Calculated properties

one Pd atom on free-standing monolayer 1H-WSe2 with a vacancy of one W and three of its Se neighbours (cut from the upper face) / HSE06+rVV10 on r²SCAN+rVV10 geometries (remark: the same calculation in r2SCAN+rVV10 missed its lab check) / E_ads at the most favorable site, referenced to the isolated atom, positive for binding: 4.46 eV / relative energy of the permeation transition state (reference: isolated atom): -3.98 eV / relative energy of the deepest site (zero: adatom on pristine sheet): -2.58 eV / energy of the penetration transition state referenced to the adatom on the pristine sheet: -2.10 eV
CuAl2 in I4/mcm, C-H pair (interstitial C and interstitial H), θ phase structure, 96-site supercell / RPBE on rescaled r²SCAN geometries (remark: not checked against measurements) / binding energy Eb in the most energetically favorable arrangement identified (positive values indicate attraction): 0.076 eV